Calculated properties

Q: What does r²SCAN+rVV10 give for a (10-10) slab in vacuum with 6 cation layers cleaved from bulk wurtzite AlN (space group P6_3mc) (uncapped, biaxial strain: +2%) (remark: not checked against measurements)?
A: The longitudinal in-plane stress along the cell's 3.16 Å side in an equally strained bulk crystal (tension taken as positive) is 8.15 GPa, the bulk in-plane stress normal to the 3.16 Å cell axis at the film's strain (negative if compressive) is 8.46 GPa, the magnitude of the in-plane shear stress along the 3.16 Å cell edge in the bulk crystal at the same strain is 0.00 GPa, the σ_surf along the 3.16 Å cell vector (tension-positive convention) is -3.29 N/m, the surface stress component perpendicular to the 3.16 Å axis (positive in tension) is -7.08 N/m and the surface shear stress magnitude along the 3.16 Å cell vector is 0.00 N/m.

Q: What does GGA-PBEsol give for wurtzite GaN with Sr on 12.5% of the cation sites and Ti on 12.5% of the cation sites (stress-free, one quasi-random Ga36Sr6Ti6N48 cell, uniform polarization reversal through the layered hexagonal structure) (remark: the same calculation in r2SCAN+rVV10 missed its lab check; real films switch at far lower fields)?
A: The homogeneous-switching coercive field from the path's steepest slope, forward is 33.6 MV/cm and the intrinsic coercive field for backward switching, from the steepest slope of the energy path is 30.6 MV/cm.

Task: estimate the r²SCAN+SOC + Boltzmann transport with a constant relaxation time result for Al2Ca3Ge2 (space group Immm, no. 71) (relaxed using the r2SCAN functional, a the shortest axis and c the longest) (remark: the same calculation in r2SCAN missed its lab check on Hall coefficients for a constant mean free path; a component's sign depends on the scattering that is assumed; so anisotropic that a polycrystal's value can lie far from the mean).
Answer: initial slope dρ_H/dB of the ordinary Hall resistivity for B ∥ a at 295 K (negative if electron-like) 3.14 ×10⁻¹⁰ m³/C, ordinary low-field Hall coefficient RH for B ∥ b at 295 K (negative for electrons) -0.924 ×10⁻¹⁰ m³/C, low-field ordinary Hall coeff. (295 K, B ∥ c, n-type negative) 4.67 ×10⁻¹⁰ m³/C and ordinary Hall effect (OHE) coefficient averaged over orientations at 295 K (weak field, negative for electrons) 2.29 ×10⁻¹⁰ m³/C

Q: What does r²SCAN+rVV10 on rescaled rev-vdW-DF2 geometries give for S in place of one Nb atom 1.2 Å below the Si-terminated NbSi2(10-12) surface (S relaxes off the site) (remark: the same calculation in rev-vdW-DF2 missed its lab check on pure metals; metastable, as the impurity lies lower away from the site)?
A: The ΔE for host + H2S(g) → host with S replacing one Nb + H2(g) + Nb(s) is 1.78 eV and the seg. energy (ref. like site at depth 4.1 Å, negative favors this site) is -2.59 eV.

Q: What does r²SCAN give for an In-on-Y substitution in YAG (Al5Y3O12) (space group Ia-3d, no. 230) (remark: this charge state isn't settled)?
A: The minimum In–O interatomic distance in charge state -2 is 2.55 Å and the displacement of In from the lattice site in charge state -2 is 0.00 Å.

Q: What does r²SCAN+rVV10 on rev-vdW-DF2 geometries give for an ordered monolayer of the thiol C12H10S (R-SH → RS* + ½ H2, R = biphenyl-4-yl) on clean Ag(111) (coverage 4.63 molecules nm⁻², 2 per surface cell) (remark: not checked against measurements; without the metal adatoms that real thiolates bind)?
A: The reaction energy per molecule relative to the uncoated surface and gas-phase molecules (negative = favorable) is -1.56 eV.

Task: estimate the r²SCAN+rVV10 result for NiCp2 adsorbed on a free monolayer of MoS2 (adsorbed without dissociation, 0.72/nm²) (remark: not checked against measurements).
Answer: adsorption energy (negative if bound) -0.56 eV

Task: estimate the transition-state theory on rev-vdW-DF2//r²SCAN+rVV10 result for the reaction O-H* + CoCp(CO)2 → O-Co(CO)2* + CpH (CoCp(CO)2 = dicarbonyl(cyclopentadienyl)cobalt) on amorphous SiO2 with 4.1 OH/nm² (cell footprint 1.45 nm², gas pressure set to 10 Pa) (remark: not checked against measurements; one patch of a glass that a learned potential made; other bonds change too; the slab has a lower form).
Answer: Arrhenius activation energy for desorption of the gaseous product at 250 °C 0.38 eV and log10 of the rate coefficient for desorption of the gaseous product in s⁻¹ at 250 °C 12.5

Task: estimate the transition-state theory on r²SCAN+rVV10 result for the reaction [C4H7O]* + Ru(tmm)(CO)3 → [C4H7O]Ru(tmm)(CO)2* + CO (Ru(tmm)(CO)3 = tricarbonyl(trimethylenemethane)ruthenium) at a full inhibitor layer of butanal (bound by butanal → C4H7O* + ½ H2; 3.8 per nm²), less one molecule per cell, on clean Ru(0001) (cell footprint 1.57 nm², gas pressure set to 10 Pa) (remark: not checked against measurements; from a constrained structure, not a true saddle; with estimated vibrations).
Answer: log10 of the back-reaction rate constant in s⁻¹ at 250 °C 7.6 and log10 of the reactive sticking probability at 250 °C -0.7

Q: What does scalar-relativistic CCSD(T) give for an isolated pair of neutral Co and Pb atoms (lowest electronic state found, relative to the separate atoms) (remark: not checked against measurements; lacks spin-orbit coupling, which matters here; less sure, as one determinant describes the pair poorly)?
A: The interatomic potential energy U(r) at r = 1.3 Å is 51.58 eV, the interatomic potential energy U(r) at r = 1.8 Å is 4.278 eV, the interatomic potential energy U(r) at r = 2 Å is 0.463 eV and the interatomic potential energy U(r) at r = 2.2 Å is -0.963 eV.

Task: estimate the harmonic transition-state theory on RPBE//rev-vdW-DF2 result for the reaction CHNH2* → NH2* + CH* on Si-terminated IrSi(011) (axes b < a < c).
Answer: log10 of the forward rate coefficient in s⁻¹ at 200 °C 9.1, log10 of the forward rate coefficient in s⁻¹ at 300 °C 9.9, log10 of the forward rate coefficient in s⁻¹ at 400 °C 10.4 and log10 of the backward rate constant in site⁻¹ s⁻¹ at 300 °C and unit coverages 7.8

Task: estimate the r²SCAN+rVV10//rev-vdW-DF2 result for NH2N(ads) → NH2(ads) + N(ads) on the Ni(111) surface (remark: the same calculation in rev-vdW-DF2 missed its lab check).
Answer: transition-state energy relative to the adsorbed reactant 0.84 eV